Computed values

According to GGA-PBEsol, face-centered cubic nickel has a bulk modulus of 236 GPa. Experiment gives Ni (Fm-3m) a bulk modulus of 177 GPa (fcc).

At the GGA-PBE level, orthorhombic GaAlPBi (Ima2, no. 46) shows a density of 5.267 g/cm³, a mean distance to the nearest neighbour of 2.500 Å, a lattice constant a of 8.399 Å, a lattice constant b of 8.489 Å and a lattice constant c of 11.91 Å.

According to GGA-PBEsol, orthorhombic silver copper sulfide (Cmcm, no. 63) has a bulk modulus of 53 GPa.

At the LDA level, RuCo2PdSi8 (P4/mmm) shows a formation energy of -0.5 eV per atom.

At the GGA-PBE level, tetragonal AgYTe2 (P4/mmm, no. 123) (at 1 GPa) shows a density of states within about 0.2 eV of the Fermi level of 0.309 states/eV per atom and a mean Fermi velocity of 5.140 10⁵ m/s.

According to GGA-PBEsol, W2CrMoO12 (Imm2) has a lattice constant a of 7.359 Å, a lattice constant b of 7.386 Å, a lattice constant c of 8.030 Å, a density of 5.384 g/cm³ and a mean distance to the nearest neighbour of 1.771 Å.

According to GGA-PBEsol, trigonal Fe2ZnHgSb4 (P-3m1, no. 164) has a lattice constant a of 4.202 Å, a lattice constant c of 21.12 Å, a density of 8.891 g/cm³ and a mean distance to the nearest neighbour of 2.608 Å.

According to HSEsol, cubic gallium phosphide (F-43m, no. 216) (on the lattice of GaAs) has a calculated band gap of 1.3 eV. Experiment gives unstrained GaP (cubic, F-43m) a band gap of 2.26 eV (300 K).

At the PET-OMAD-S (machine-learned potential) level, trigonal PbSi3C2Ge2 (P3m1, no. 156) (at 12 GPa) shows a volume of 15 Å³ per atom.

At the GGA-PBEsol level, tetragonal TeMoO6 (P4/mbm, no. 127) (remark: doubtful: the gap is so narrow that the bands may be inverted) shows a mean electron effective mass of 0.17 electron masses.

At the r²SCAN level, Ga2AlN3 (Imm2) (+1% uniaxial strain along [010]) shows a lattice constant a of 3.154 Å, a lattice constant b of 9.547 Å, a lattice constant c of 4.425 Å, a density of 5.196 g/cm³, a mean distance to the nearest neighbour of 1.910 Å and a shortest distance from Al to its first shell of neighbours of 1.890 Å.

At the GGA-PBEsol level, orthorhombic lithium magnesium nitride shows a lowest optical phonon at the zone centre (negative if imaginary) of 164.5 cm⁻¹.